| crystal | system | functional | Hirshfeld charge on Ge [e] | lowest Cl Hirshfeld atomic charge [e] | maximum Hirshfeld partial charge among the Cl atoms [e] | Hirshfeld charge on the NEt2 ligand [e] |
|---|---|---|---|---|---|---|
| gaseous GeCl2(NEt2)⁻ | singlet, anion of: dichloro(diethylamido)germanium | ωB97X-D3(BJ) | 0.09 | -0.38 | -0.34 | -0.36 |